Simulation summary

Compound & Case & Method & Remark & Ga 1s binding energy shift in the initial-state approximation, relative to the Ga mean in the pristine film [eV] & Initial-state chemical shift of the Ga 1s XPS binding energy from the same atom's defect-free value [eV] \\
\hline
indium gallium oxide (amorphous, 1 In per 5 Ga) & Ga atom (bonded to 4 O; to 5 O without the defect; 3.72 Å from the defect) at an O vacancy with one H 3.0 Å away (charge -1; as H on metal; the missing O was bonded to 3 Ga; the metals nearest to the vacant site are Ga at 1.4 Å, Ga at 1.7 Å, Ga at 2.2 Å, Ga at 3.5 Å and Ga at 3.5 Å) & r²SCAN & not checked against measurements; a learned potential made the glass; metals trap two of the electrons, and in HSE06 such forms are almost never as stable as charge +1; includes a lasting rearrangement of the glass; without the cell's charged background, about 0.2 eV higher per unit of positive charge; with the core hole its sign may differ & -0.10 & -0.07 \\
a-In–Ga–Zn–O with cation ratio In:Ga:Zn = 1:4:1 & Ga atom (bonded to 4 O; 3.80 Å from the defect) at an O vacancy holding one H (charge +1; as H on metal; the missing O was bonded to 1 In, 1 Ga and 1 Zn; nearest metals Ga at 1.9 Å, In at 2.1 Å, Zn at 2.2 Å, Ga at 3.5 Å and Zn at 3.6 Å) & r²SCAN & not checked against measurements; a learned potential made the glass; without the cell's charged background, about 0.2 eV higher per unit of positive charge; with the core hole its sign may differ & 0.20 & 0.04 \\